DFT (LDA) gives In4AlP2As3 (space group R3m) (remark: doubtful: the gap is so narrow that the bands may be crossed or inverted) a theoretical lowest direct bandgap of 0.082 eV. DD-RSH-CAM predicts that Al3AsSb2 (space group I-4m2) ((001) in-plane biaxial strain of -2.4%) has a theoretical lowest direct bandgap of 1.533 eV.